Calculated properties

V_O near the interface of SiO2 and Si3N4, with SiO2 on top, 0.2 Å from interface 1 in a-Si3N4, coordinated by 2 Si by HISS (remark: one site in one model; one charge is only metastable; the glass itself may hold the carrier; the defect moves or rebonds away from this site; the same calculation in HSE06 missed its lab check) => trap energy ET − EV for the +1/0 transition, with respect to the a-Si3N4 valence band -0.49 eV